Computed values

Within PET-OMat-S (machine-learned potential), Al3 In1 Te4 [I-42m] is found to have a highest zone-centre vibration of the computed cell of 286.0 cm⁻¹.
Al1 Co1 Nb1 Ni1 [F-43m] (under 6 GPa) was studied in hybrid DFT (HSE06) (remark: doubtful), where its lowest optical phonon at the zone centre (negative if imaginary) equals 206.8 cm⁻¹.
Within DFT (r2SCAN), Al3 Ga2 O8 [C2/m] ((010)-plane biaxial strain: +2%) is found to have a density of states within about 0.4 eV of the Fermi level of 0.411 states/eV per atom, an energy relative to the unstrained cell of 8.945 meV/atom and a mean in-plane stress, positive in tension of 7.077 GPa.
Within optB88-vdW, S5 Se1 Ti3 [R3] is found to have a density of states within about 0.2 eV of the Fermi level of 0.169 states/eV per atom.
Within DFT-PBEsol, La2 N1 Sc2 Sn2 [I4/mmm] (cell parameters taken from La<sub>2</sub>Sc<sub>2</sub>Ge<sub>2</sub>N) is found to have a resistivity at 300 K of 75.0 μΩ cm.
Within rVV10, S1 Te5 Ti3 [P3m1] (cell parameters taken from Hf<sub>3</sub>STe<sub>5</sub>) (remark: without LO-TO splitting) is found to have a top optical phonon of 267 cm⁻¹.
Within rSCAN, KRbLi2I4 [Amm2] is found to have an energy of formation of -1.65 eV per atom.
YAgS2 [P2/m] was studied in DFT-PBEsol (remark: without LO-TO splitting), where its top optical phonon equals 316 cm⁻¹.
NaAlHf2O6 [R3] was studied in MACE-MPA-0+D3(BJ) (machine-learned potential), where its bulk modulus equals 156 GPa.
CsBiS2 [R3m] was studied in vdW-DF2, where its energy of formation equals -0.94 eV per atom.
Within DFT-PBEsol, VFeRhPt [Pmmm] (-0.5% uniaxial strain along [001]) (remark: doubtful) is found to have a lowest optical phonon at the zone centre (negative if imaginary) of 103.2 cm⁻¹.
Within DFT-PBEsol, thallium(I) arsenate (Tl<sub>3</sub>AsO<sub>4</sub>) [P6<sub>3</sub>] is found to have a lowest optical phonon at the zone centre (negative if imaginary) of 29.42 cm⁻¹, a mean electronic relative permittivity of 4.722, a long-wavelength refractive index (mean over directions) of 2.173 and a birefringence (extraordinary less ordinary index) of 0.052.
Within HSEsol, GaBP2 [P-4m2] (-1.6% uniaxial strain along [100]) is found to have a calculated band gap of 0.88 eV.
Br2 Cl4 Rb2 Zr1 [I4/m] was studied in DFT (r2SCAN), where its energy of formation equals -2.19 eV per atom.
Ge2Si [Imma] was studied in r²SCAN+SOC, where its volume equals 21.8 Å³ per atom.
Li1 Nb1 Se3 [R3c] was studied in hybrid DFT (HSE06), where its highest zone-centre vibration of the computed cell equals 319.8 cm⁻¹.
Within DFT-PBEsol, Al1 Sc1 Zr1 [I4mm] is found to have a density of states within about 0.2 eV of the Fermi level of 0.797 states/eV per atom, a mean Fermi velocity of 3.201 10⁵ m/s, a shear modulus (Hill average) of 46.32 GPa, a Young's modulus (Hill average) of 118.4 GPa, an elastic constant C11 of 147.8 GPa and an elastic constant C12 of 35.46 GPa.
BaAuSn3 [I4mm] was studied in hybrid DFT (HSE06), where its calculated band gap equals 0.00 eV.
Au1 Pd2 V1 [P4/mmm] was studied in DFT-PBEsol, where its energy of formation equals -0.22 eV per atom.
Within DFT (r2SCAN), Ag4 Ga2 Sc1 Zr1 [P-6m2] is found to have a density of states within about 0.2 eV of the Fermi level of 0.296 states/eV per atom.
C1 Ge3 [P-3m1] (cell parameters taken from Si<sub>3</sub>C) was studied in DFT (LDA), where its density of states within about 0.2 eV of the Fermi level equals 0.206 states/eV per atom.
Within rMS-RPBEl, Be1 Se2 Te1 Zn2 [P3m1] is found to have a volume of 23.3 Å³ per atom.
Within DFT (LDA), In4P3N [P-43m] is found to have a calculated band gap of 0.00 eV.
Ag1 Al3 [C2/c] was studied in hybrid DFT (HSE06), where its energy of formation equals 0.01 eV per atom.